DFT results

orthorhombic IrBa2O3 (No. 71)
functional: SevenNet-0 (machine-learned potential)
lowest Γ-point phonon frequency excluding acoustic modes (imaginary reported as negative): 72.43 cm⁻¹

orthorhombic Mo3VHf2Si3 (No. 38)
functional: MACE-MPA-0 (machine-learned potential)
polycrystalline transverse sound velocity: 3.273 km s⁻¹
Debye temperature Θ_D from the average sound velocity: 435.1 K